Simulation summary

InGaZnO$_{4}$ in the amorphous phase, Zn atom (bonded to 4 O; to 5 O without the defect; 2.67 Å from the defect) at an O vacancy (charge 0; the missing O was bonded to 2 Ga and 1 Zn; nearest metals Ga at 2.3 Å, Zn at 2.7 Å, Ga at 3.1 Å, Ga at 3.2 Å and Zn at 3.5 Å) by r2SCAN meta-GGA (remark: such values missed their lab check; a learned potential made the glass; includes a lasting rearrangement of the glass) -> QCC C_Q for Zn-67 -26.2 MHz, electric field gradient asymmetry parameter 0.55